{"formula": "C11b moly disilicide", "xc": "r²SCAN (VASP)", "remark": "not checked against measurements", "ballistic conductance per area (across the (001) plane) [×10¹⁵ S/m²]": 0.119, "ballistic conductance per area (across the (100) plane) [×10¹⁵ S/m²]": 0.108, "ballistic conductance per area (across the (110) plane) [×10¹⁵ S/m²]": 0.112, "ballistic conductance per area (across the (101) plane) [×10¹⁵ S/m²]": 0.125, "ballistic conductance per area (across the (111) plane) [×10¹⁵ S/m²]": 0.120, "ballistic conductance per area (mean over all planes) [×10¹⁵ S/m²]": 0.126}